Computed values

crystal; theory; remark; result
Ag3Sn on AlN(10-10); r2SCAN with HSE06 band edges; this method failed its lab check; "barrier height ΦBn 2.91 eV; barrier height ΦBp 2.70 eV"
cubic InAs(100) contacted by cubic LaMg(100); r2SCAN+rVV10 with HSE06 band edges; this method failed a lab check: a barrier's change between two metals on one substrate; "barrier height ΦBn -0.57 eV; barrier height ΦBp 0.86 eV"
tetragonal ZnSnAs2(110) contacted by rhombohedral Pt3Te4(0001); r2SCAN+rVV10 with HSE06 band edges; this method failed a lab check: a barrier's change between two metals on one substrate; "barrier height ΦBn 0.34 eV; barrier height ΦBp 0.30 eV"
CoSi/Si(111), with As segregation; r2SCAN with HSE06 band edges; this method failed its lab check; "barrier height ΦBn 0.18 eV; barrier height ΦBp 0.94 eV"
R32 Ni3Se2(10-11) on P-4m2 InGaP2(100) [zincblende (110)]; r2SCAN+rVV10 with HSE06 band edges; this method failed a lab check: a barrier's change between two metals on one substrate; "barrier height ΦBn 0.60 eV; barrier height ΦBp 1.18 eV"
ErS/SiGe(110); r2SCAN with HSE06 band edges; "this method failed its lab check; 4f levels left out"; "barrier height ΦBn 0.89 eV; barrier height ΦBp 0.15 eV"
Pd5B2/ZnTe(110); r2SCAN with HSE06 band edges; this method failed its lab check; "barrier height ΦBn 1.15 eV; barrier height ΦBp 0.80 eV"
Be/AlGaN2(000-1); r2SCAN with HSE06 band edges; this method failed its lab check; "barrier height ΦBn 1.90 eV; barrier height ΦBp 2.28 eV"
InSe monolayer/Pt3Sn(111); r2SCAN+rVV10 with HSE06 band edges; this method failed a lab check: a barrier's change between two contacts, against spectra; "barrier height ΦBn 0.655 eV; barrier height ΦBp 1.757 eV"
TiB/Ge(001); r2SCAN with HSE06 band edges; this method failed its lab check; "barrier height ΦBn 0.47 eV; barrier height ΦBp 0.19 eV"
Ta2C/SiGe(110); r2SCAN with HSE06 band edges; this method failed its lab check; "barrier height ΦBn 0.55 eV; barrier height ΦBp 0.48 eV"
cubic SiGe(110) contacted by cubic MgAg(110); r2SCAN+rVV10 with HSE06 band edges; this method failed a lab check: a barrier's change between two metals on one substrate; "barrier height ΦBn 0.73 eV; barrier height ΦBp 0.28 eV"
Sc5Si3 on CdTe(001); r2SCAN with HSE06 band edges; this method failed its lab check; "barrier height ΦBn 0.49 eV; barrier height ΦBp 0.75 eV"
cubic InP(110) contacted by hexagonal Mo2GaC(10-10); r2SCAN+rVV10 with HSE06 band edges; this method failed a lab check: a barrier's change between two metals on one substrate; "barrier height ΦBn 0.18 eV; barrier height ΦBp 1.21 eV"
a-Hf2Sc2O7/GaN stack; r2SCAN with hybrid band edges; "a learned potential made the glass; this method failed a lab check: barrier for electrons"; Ec(Hf2Sc2O7) - Ec(GaN) 1.897 eV
Pd3Sn/3C-SiC(001); r2SCAN with HSE06 band edges; this method failed its lab check; "barrier height ΦBn 0.82 eV; barrier height ΦBp 1.40 eV"
orthorhombic ZrGeTe4(010) contacted by fcc Rh(110); r2SCAN+rVV10 with HSE06 band edges; this method failed a lab check: a barrier's change between two metals on one substrate; "barrier height ΦBn 0.23 eV; barrier height ΦBp 0.41 eV"
2H-AgAlO2(10-10) contacted by antiperovskite Ti3InN(100); r2SCAN+rVV10 with HSE06 band edges; this method failed a lab check: a barrier's change between two metals on one substrate; "barrier height ΦBn 0.65 eV; barrier height ΦBp 2.22 eV"
tetragonal GeO2(100) contacted by hexagonal NbN(10-10); r2SCAN+rVV10 with HSE06 band edges; this method failed a lab check: a barrier's change between two metals on one substrate; "barrier height ΦBn 1.00 eV; barrier height ΦBp 2.75 eV"
LaZn/α-Ga2O3(0001); r2SCAN with HSE06 band edges; this method failed its lab check; "barrier height ΦBn -0.02 eV; barrier height ΦBp 4.64 eV"
PdS2 monolayer/Nb(110); r2SCAN+rVV10 with HSE06 band edges; "the sheet didn't stay whole; this method failed a lab check: a barrier's change between two contacts, against spectra"; "barrier height ΦBn 1.381 eV; barrier height ΦBp 0.856 eV"
tetragonal AlInP2(100) [zincblende (110)] contacted by orthorhombic IrSi(010); r2SCAN+rVV10 with HSE06 band edges; this method failed a lab check: a barrier's change between two metals on one substrate; "barrier height ΦBn 1.15 eV; barrier height ΦBp 1.04 eV"
orthorhombic Y3TaO7(010) contacted by tetragonal WSi2(001); r2SCAN+rVV10 with HSE06 band edges; this method failed a lab check: a barrier's change between two metals on one substrate; "barrier height ΦBn 1.98 eV; barrier height ΦBp 3.09 eV"
Ga/AlGaAs2(110); r2SCAN with HSE06 band edges; "this method failed a lab check: a barrier's change between two contacts on one III–V crystal; this method failed a lab check: a barrier's change between two nitrides or other such compounds on Si or Ge"; "barrier height ΦBn 1.15 eV; barrier height ΦBp 0.59 eV"